| formula | system | functional | remark | result |
|---|---|---|---|---|
| alpha-cristobalite SiO₂ (101) surface carrying 4.9 × 10¹⁴ single silanols/cm² | band of the O-H stretch of hydrogen-bonded OH bonded to Si (the higher in wavenumber of 2 such; one mode per cell) at the reacting site after the step Hf-O-H* + SiCl4 → Hf-O-SiCl3* + HCl (earlier: HfCl4 binds at O-H and loses Cl as HCl, then H2O replaces the grafted group's Cl with OH, releasing HCl (three times)), 1.6 nm² cell | r2SCAN+rVV10 | the product may have lower forms | bond length averaged over the stretching bonds 0.976 Å; bond-projected interatomic force constant in Cartesian coordinates 42.5 eV/Å²; H-bond contact distance between H and O 1.86 Å |
| fully passivated Si(100)-2×1 with one NH₂ on each dimer atom along one side of the row and one H on each along the other | band of the antisymmetric N-H stretch of NH2 bonded to Si (4 modes per cell), 1.2 nm² cell | GGA-PBEsol | - | bond length averaged over the stretching bonds 1.024 Å |